When natisite-type TiNa2GeO5 is calculated with DFT (r2SCAN), the number of 2p electrons per oxygen atom in filled states is 5.0 and the occupied O 2p band center relative to the valence band maximum is -2.17 eV.

We ran DFT (r2SCAN) on TaVMn2 (P4/mmm) and found that its number of 5d electrons per tantalum atom in filled states is 4.1, its tantalum 5d band centre (filled states only, Fermi level at zero) is -2.99 eV, its number of 3d electrons per vanadium atom in filled states is 3.9, its vanadium 3d band centre (filled states only, Fermi level at zero) is -2.32 eV, its number of 3d electrons per manganese atom in filled states is 6.0 and its manganese 3d band centre (filled states only, Fermi level at zero) is -2.01 eV.

When ZnCuRh2 (#8) is calculated with DFT (r2SCAN), the number of 4d electrons per rhodium atom in filled states is 8.5, the rhodium 4d band centre (filled states only, Fermi level at zero) is -2.64 eV, the number of 3d electrons per copper atom in filled states is 9.7, the copper 3d band centre (filled states only, Fermi level at zero) is -2.83 eV, the number of 3d electrons per zinc atom in filled states is 10 and the zinc 3d band centre (filled states only, Fermi level at zero) is -7.26 eV.

We ran DFT (r2SCAN) on PaMnP2N6 (#15) and found that its number of 3p electrons per phosphorus atom in filled states is 1.3, its occupied P 3p band center relative to the valence band maximum is -7.34 eV, its number of 2p electrons per nitrogen atom in filled states is 4.2 and its occupied N 2p band center relative to the valence band maximum is -4.34 eV.

When Hf3CPN (#164) is calculated with DFT (r2SCAN), the number of 5d electrons per hafnium atom in filled states is 2.7, the hafnium 5d band centre (filled states only, Fermi level at zero) is -3.89 eV, the number of 2p electrons per carbon atom in filled states is 3.3, the carbon 2p band centre (filled states only, Fermi level at zero) is -3.42 eV, the number of 3p electrons per phosphorus atom in filled states is 3.8 and the phosphorus 3p band centre (filled states only, Fermi level at zero) is -3.74 eV.

We ran DFT (r2SCAN) on ordered LaNi2Sb1.5As0.5 (#115) and found that its number of 5d electrons per lanthanum atom in filled states is 2.3, its lanthanum 5d band centre (filled states only, Fermi level at zero) is -2.86 eV, its number of 4f electrons per lanthanum atom in filled states is 0.2, its lanthanum 4f band centre (filled states only, Fermi level at zero) is -1.80 eV, its number of 3d electrons per nickel atom in filled states is 8.9 and its nickel 3d band centre (filled states only, Fermi level at zero) is -1.92 eV.

When U2CeCs2Se6 (#12) is calculated with r²SCAN+rVV10, the number of 5f electrons per uranium atom in filled states is 3.0, the occupied U 5f band center relative to the valence band maximum is -0.69 eV, the number of 4p electrons per selenium atom in filled states is 4.6 and the occupied Se 4p band center relative to the valence band maximum is -2.90 eV.

When CoPrGe3 (#107) is calculated with DFT (r2SCAN), the number of 4p electrons per germanium atom in filled states is 2.7 and the germanium 4p band centre (filled states only, Fermi level at zero) is -3.54 eV.

When CsHSeO4 (#14) is calculated with DFT (r2SCAN), the number of 5p electrons per cesium atom in filled states is 6.0, the occupied Cs 5p band center relative to the valence band maximum is -5.21 eV, the number of 1s electrons per hydrogen atom in filled states is 0.4, the occupied H 1s band center relative to the valence band maximum is -6.92 eV, the number of 4p electrons per selenium atom in filled states is 1.5 and the occupied Se 4p band center relative to the valence band maximum is -4.92 eV.

When PdTeO4 (P21/c) is calculated with DFT (r2SCAN), the number of 4d electrons per palladium atom in filled states is 8.4, the occupied Pd 4d band center relative to the valence band maximum is -2.44 eV, the number of 5s electrons per tellurium atom in filled states is 0.8, the occupied Te 5s band center relative to the valence band maximum is -11.09 eV, the number of 5p electrons per tellurium atom in filled states is 1.3 and the occupied Te 5p band center relative to the valence band maximum is -7.19 eV.

We ran r²SCAN+rVV10 on UScCsSe5 (#63) and found that its number of 4p electrons per selenium atom in filled states is 4.5 and its occupied Se 4p band center relative to the valence band maximum is -2.50 eV.

We ran r²SCAN+rVV10 on SnPbH2Cl8 (#12) and found that its number of 6s electrons per lead atom in filled states is 2.0, its occupied Pb 6s band center relative to the valence band maximum is -5.95 eV, its number of 6p electrons per lead atom in filled states is 1.2, its number of 5s electrons per tin atom in filled states is 1.1, its occupied Sn 5s band center relative to the valence band maximum is -7.99 eV and its number of 5p electrons per tin atom in filled states is 1.8.

When CoBaSbO5 (#15) is calculated with r²SCAN+U, the number of 5p electrons per antimony atom in filled states is 1.1, the occupied Sb 5p band center relative to the valence band maximum is -4.82 eV, the number of 2p electrons per oxygen atom in filled states is 5.2 and the occupied O 2p band center relative to the valence band maximum is -2.30 eV.

We ran DFT (r2SCAN) on InAu2Ni2 (#74) and found that its number of 3d electrons per nickel atom in filled states is 9.0, its nickel 3d band centre (filled states only, Fermi level at zero) is -1.33 eV, its number of 5d electrons per gold atom in filled states is 9.7, its gold 5d band centre (filled states only, Fermi level at zero) is -4.72 eV, its number of 5s electrons per indium atom in filled states is 1.3 and its indium 5s band centre (filled states only, Fermi level at zero) is -6.43 eV.

When CoLa2O5 (#62) is calculated with r²SCAN+U, the number of 2p electrons per oxygen atom in filled states is 4.8 and the oxygen 2p band centre (filled states only, Fermi level at zero) is -1.92 eV.

When Sn3ZnSr2 (#194) is calculated with DFT (r2SCAN), the number of 3d electrons per zinc atom in filled states is 10, the zinc 3d band centre (filled states only, Fermi level at zero) is -7.95 eV, the number of 5s electrons per tin atom in filled states is 1.6, the tin 5s band centre (filled states only, Fermi level at zero) is -7.84 eV, the number of 5p electrons per tin atom in filled states is 3.5 and the tin 5p band centre (filled states only, Fermi level at zero) is -2.67 eV.